crystal  system  theory  remark  enthalpy at 298 K relative to the separated reactants [kJ/mol]
the reactant complex of the gas-phase insertion Al(CH3CH(CH3)O)(CH3)2 + GeH2 → Al(CH3CH(CH3)O)(GeH2CH3)(CH3)  singlet  ωB97M-V//ωB97X-D3(BJ)  not checked against measurements  -144.8
reactant complex of the gas-phase abstraction Ti(N(CH3)2)2Cl2 + CH3 → Ti(N(CH3)2)2Cl + CH3Cl  doublet spin state  PBE0-D3(BJ)//ωB97X-D3(BJ)  not checked against measurements  -6.4
reactant-complex minimum on the gas-phase potential energy surface for the oxidative addition Ru(CH₂CHCH₂)₂ + CH₃OH → RuH(CH₂CHCH₂)₂(CH₃O)  in the singlet electronic state  r²SCAN-D4//ωB97X-D3(BJ)  not checked against measurements  -67.5
reactant-complex minimum on the gas-phase potential energy surface for the oxidative addition Ru(CH₂CHCH₂)₂ + SiH₂Cl₂ → Ru(CH₂CHCH₂)₂(SiH₂Cl)Cl  in the singlet electronic state  PW6B95-D3(BJ)//ωB97X-D3(BJ)  not checked against measurements  -161.3
the reactant complex of the gas-phase protolysis PtF6 + HN(CH3)2 → Pt(N(CH3)2)F5 + HF  triplet  ωB97M-V//ωB97X-D3(BJ)  not checked against measurements; strong spin-orbit coupling is left out  -294.7
the reactant complex of the gas-phase ligand exchange Sc(C2H5)2Br + Zn(C2H5)2 → Sc(C2H5)3 + Zn(C2H5)Br  singlet  PBE0-D3(BJ)//ωB97X-D3(BJ)  not checked against measurements  -109.5
the reactant complex of the gas-phase ligand exchange Hf(CH3)3I + Al(CH3)3 → Hf(CH3)4 + Al(CH3)2I  singlet  PBE0-D3(BJ)//ωB97X-D3(BJ)  not checked against measurements  -72.5
the product complex of the gas-phase protolysis MoO2(acac)2 + HI → MoO2(acac)I + Hacac  singlet; Hacac: acetylacetone (enol), acac: acetylacetonate  PBE0-D3(BJ)//ωB97X-D3(BJ)  not checked against measurements  -53.8
reactant complex of the gas-phase protolysis NbH3Cp2 + HI → NbH2Cp2I + H2  in the singlet electronic state  r²SCAN-D4//ωB97X-D3(BJ)  not checked against measurements  -31.0
reactant complex of the gas-phase silylation Sc(N(CH3)2)3 + SiH4 → Sc(N(CH3)2)2(SiH3) + HN(CH3)2  in the singlet electronic state  PBE0-D3(BJ)//ωB97X-D3(BJ)  not checked against measurements  -35.1
reactant complex (RC) of the protolysis Mo(NH₂)₂F₄(g) + NH₃(g) → Mo(NH₂)₃F₃(g) + HF(g)  in the singlet electronic state  r²SCAN-D4//ωB97X-D3(BJ)  not checked against measurements  -60.9
complex of Mo(SiCl₃)Cl₃ with SiCl₄ resulting from gas-phase silyl group transfer between MoCl₄ and Si₂Cl₆  S = 1  PW6B95-D3(BJ)//ωB97X-D3(BJ)  not checked against measurements  -30.8
product complex of the gas-phase ligand exchange Rh(hfac)(CO)2 + AlH(CH3)2 → RhH(CO)2 + Al(hfac)(CH3)2  singlet; hfac: hexafluoroacetylacetonate  ωB97M-V//ωB97X-D3(BJ)  not checked against measurements  -215.9
gas-phase adduct of ScBr₃ with Si₂Cl₆ preceding the silylation step that forms Sc(SiCl₃)Br₂ and SiBrCl₃  in the singlet electronic state  ωB97M-V//ωB97X-D3(BJ)  not checked against measurements  -57.8
product complex of the gas-phase protolysis TaCp(CO)4 + PH3 → Ta(PH2)(CO)4 + CpH  in the singlet electronic state  ωB97M-V//ωB97X-D3(BJ)  not checked against measurements  84.9
initial complex of Sc(CH₃)₂Br with Al(CH₃)₃ on the gas-phase ligand-exchange pathway to Sc(CH₃)₃ + Al(CH₃)₂Br  in the singlet electronic state  PW6B95-D3(BJ)//ωB97X-D3(BJ)  not checked against measurements  -174.3